compound & symmetry & case & functional & remark & result \\
\hline
Ca3Au8Sn3 & P-1 & neutral Ca vacancy (next to 11 Au and 5 Sn), 28-atom cell & optPBE-vdW & - & density of states within about 0.4 eV of the Fermi energy 0.394 states/eV per atom \\
rhombohedral Mn₂CrGeS₆ & #146 & - & optB88-vdW & - & density of states within about 0.4 eV of the Fermi energy 0.537 states/eV per atom; spin polarization ratio near the Fermi energy -72.74 %; maximum atom-resolved spin moment 2.511 Bohr magnetons \\
trigonal Ta₃WCr₈ & #156 & Mn_Cr (site 2 of 4), 1 out of 24 & mBEEF & - & density of states within about 0.4 eV of the Fermi energy 1.070 states/eV per atom \\
tetragonal W₂Ir₉Pd & #123 & - & HSE06 & - & density of states within about 0.4 eV of the Fermi energy 0.449 states/eV per atom \\
tetragonal Pt₂AuCu₅ & #139 & Pd_Cu (next to 8 Cu and 4 Pt), 1 out of 20 & vdW-DF2 & - & density of states within about 0.4 eV of the Fermi energy 0.404 states/eV per atom \\
ScB4 & P4/mbm & Zr substituting for Sc, 1 in 8 & r²SCAN & - & density of states within about 0.4 eV of the Fermi energy 0.128 states/eV per atom \\
tetragonal pentatantalum trisilicide & - & Pb_Si (9-fold site), x_Pb = 8.33% & HSEsol & - & density of states within about 0.4 eV of the Fermi energy 0.299 states/eV per atom \\
tetragonal BaVNiAs₂ & #119 & - & GGA-PBEsol & - & density of states within about 0.4 eV of the Fermi energy 0.571 states/eV per atom; spin polarization ratio near the Fermi energy 39.95 %; maximum atom-resolved spin moment 1.108 Bohr magnetons \\
tetragonal RuAsO₄ & #109 & Va_As (q = 0), 24-atom host supercell & r²SCAN+rVV10 & - & density of states within about 0.4 eV of the Fermi energy 0.390 states/eV per atom \\
tetragonal BaAuIn₂Ge & #107 & Cd_In, 1 out of 10 & GGA-PBEsol & - & density of states within about 0.4 eV of the Fermi energy 0.367 states/eV per atom \\
tetragonal La₂Rh₃ZnSi₄ & #115 & Va_Zn (q = 0), 40-atom host supercell & MS-B86bl & - & density of states within about 0.4 eV of the Fermi energy 0.624 states/eV per atom \\
monoclinic CoCu₃Au₄In₄ & #10 & - & vdW-DF-cx & - & density of states within about 0.4 eV of the Fermi energy 0.400 states/eV per atom \\
trigonal ordered Ta₀.₅Nb₀.₅N & #150 & Ta_Nb (q = 0) (6-fold site), 36-atom host supercell & GGA-PBEsol & - & density of states within about 0.4 eV of the Fermi energy 0.131 states/eV per atom \\
tetragonal TaNb₂Mn₃ & #123 & Va_Mn (q = 0) (next to 4 Nb and 4 Ta), 24-atom host supercell & MS1 & - & density of states within about 0.4 eV of the Fermi energy 0.395 states/eV per atom \\
Hf2Zr2Ti3N7 & R3m & O substituting for N (site 2 of 7), 14.3% O & r²SCAN+rVV10 & - & density of states within about 0.4 eV of the Fermi energy 0.380 states/eV per atom \\
tetragonal BaCuGa₃ & #107 & Hᵢ (q = 0), 25-atom host supercell & GGA-PBEsol & - & density of states within about 0.4 eV of the Fermi energy 0.418 states/eV per atom \\
cubic Pd₆Cu₂B & #225 & Ag_Pd, 1 out of 24 & GGA-PBEsol & doubtful & density of states within about 0.4 eV of the Fermi energy 0.588 states/eV per atom \\
rhombohedral Mg₂Hf₂Pt₃ & #166 & Ta_Hf, 1 out of 8 & HSE06 & - & density of states within about 0.4 eV of the Fermi energy 0.378 states/eV per atom \\
Ca2PtPd & P4/mmm & Zn substituting for Pd, 1 in 8 & GGA-PBEsol & - & density of states within about 0.4 eV of the Fermi energy 0.304 states/eV per atom \\
rhombohedral ordered Ta₀.₈₇₅Nb₀.₁₂₅C & #166 & - & r²SCAN+SOC & - & density of states within about 0.4 eV of the Fermi energy 0.305 states/eV per atom \\
trigonal HfNi₂As₂ & #164 & Cu_Ni, 1 out of 12 & r²SCAN & - & density of states within about 0.4 eV of the Fermi energy 0.546 states/eV per atom \\
tau-manganese aluminum & #123 & Sb_Mn, 1 out of 16 & AM05 & - & density of states within about 0.4 eV of the Fermi energy 0.623 states/eV per atom; spin polarization ratio near the Fermi energy -33.31 %; total spin magnetic moment of the cell 36.18 Bohr magnetons; maximum atom-resolved spin moment 2.637 Bohr magnetons \\
tetragonal FeNi₆Ga & #123 & - & r²SCAN+rVV10 & - & density of states within about 0.4 eV of the Fermi energy 0.546 states/eV per atom; spin polarization ratio near the Fermi energy -45.53 %; maximum atom-resolved spin moment 3.205 Bohr magnetons \\
monoclinic In₅N₃P₂ & #8 & Sn_In (site 3 of 5), 1 out of 15 & r²SCAN & - & density of states within about 0.4 eV of the Fermi energy 0.070 states/eV per atom \\